Computed values

Calculations on W₃O₈ (P2/c) with r²SCAN+U yield a mass density of 8.41 g cm⁻³.
Calculations on MnCoB (Pnma) with PBEsol yield a mass density of 7.87 g cm⁻³, a ΔE vs. competing phases of 21 meV per atom and a DOS at the Fermi level of 0.34 per eV per atom.
With r²SCAN+rVV10, we obtain for Ag₂BiGeO₅ (P2₁/c) a mass density of 7.47 g cm⁻³, a ΔE vs. competing phases of 94 meV per atom and an E_coh per atom of 4.03 eV per atom.
Calculations on RuPd₃P₅ (P6₃/mmc) with r²SCAN+rVV10 yield a mass density of 6.47 g cm⁻³, a ΔE vs. competing phases of 282 meV per atom, an E_coh per atom of 4.48 eV per atom and a DOS at the Fermi level of 0.18 per eV per atom.
Calculations on ZnMoN2 (R3m) with r2SCAN yield a mass density of 7.48 g cm⁻³ and an E_coh per atom of 4.60 eV per atom.
Calculations on Ag₂Cd (Cmcm) (spin polarization neglected) with r2SCAN yield a mass density of 10.00 g cm⁻³, an E_coh per atom of 2.33 eV per atom and a DOS at the Fermi level of 0.27 per eV per atom.
With r²SCAN+U, we obtain for MnAuF3 (I4/mmm) a mass density of 6.18 g cm⁻³, a ΔE vs. competing phases of 301 meV per atom and a DOS at the Fermi level of 0.28 per eV per atom.
Calculations on Sr₃Sc₃Sb₄ (C2/m) with r2SCAN yield a mass density of 4.78 g cm⁻³, a ΔE vs. competing phases of 107 meV per atom, an E_coh per atom of 3.79 eV per atom and a DOS at the Fermi level of 0.49 per eV per atom.